amorphous 1:3:6 indium-gallium-zinc oxide, O atom (neighbours Zn at 1.88 Å (which has 4 O), Zn at 1.99 Å (4 O), Zn at 2.03 Å (4 O), Zn at 2.09 Å (4 O); 3.8 Å from the defect) at an O vacancy (charge 0; the missing O was bonded to 2 Ga and 2 Zn; nearest metals Ga at 1.4 Å, Ga at 1.6 Å, Zn at 2.1 Å, Zn at 2.5 Å and Zn at 3.3 Å), 1 eV broadening, energy scale calibrated to ZnO's measured peak
functional: r2SCAN with half a core hole
remark: such values missed their lab check; a learned potential made the glass
onset of the O K-edge absorption (where the cross-section reaches 0.25 Mb): 531.87 eV
centroid of the O K-edge absorption (over 528 to 548 eV): 538.84 eV
peak energy of the O K-edge absorption (1st of 2 peaks): 536.8 eV
peak energy of the O K-edge absorption (2nd of 2 peaks): 542.1 eV

clean AlN(0001)-(2×2) surface with Al adatoms, reaction Al(CH3)3(g) → Al(CH3)2* + CH3* (dissociative adsorption; Al(CH3)2 goes to the Al rest atom and CH3 to the Al adatom) at an adatom and the nearest rest atom (bare Al and bare Al), 1.00 nm² cell
functional: r2SCAN+rVV10
remark: its k-points omit Γ, so the gap may be too wide
highest occupied level of the slab (before the step, relative to vacuum): -4.51 eV
lowest unoccupied level of the slab (before the step, relative to vacuum): -3.00 eV

clean NiSi(010) (Pnma setting, b the shortest axis), surface Ni atom (bonded to 5 Si, and to Ga of the adsorbate; 0.1 Å above the adsorbate-free surface's top heavy atom) beside reacted GaMe3 (split into CH3Ga (on Ni and Si) and 2 × CH3 (on Si)), coverage 0.89 per nm²
functional: RPBE ΔSCF on r2SCAN+rVV10 geometries
remark: its lab check passed, but had no case like this; the thin slab distorts; the surface is metastable, as it has a lower form; its calibration, in a metal, may not carry over; other products may be lower
core-level Ni 2p3/2 binding energy (from the Fermi level, calibrated to one measured line): 853.05 eV

amorphous 1:1:4 indium-gallium-zinc oxide, O atom (of a hydroxyl; neighbours Zn at 2.01 Å (which has 5 O), Zn at 2.05 Å (4 O), Zn at 2.12 Å (5 O); H at 0.976 Å; 0.98 Å from the defect) at an O vacancy holding two H (charge +2; as one H on metal and a hydroxyl; the missing O was bonded to 4 Zn; nearest metals Zn at 2.0 Å, Zn at 2.3 Å, Zn at 2.3 Å, Zn at 2.3 Å and Zn at 3.5 Å)
functional: r2SCAN ΔSCF
remark: a learned potential made the glass; without the cell's charged background, about 0.2 eV higher per unit of positive charge
core-level O 1s binding-energy shift (relative to its element's mean in the defect-free film): 1.67 eV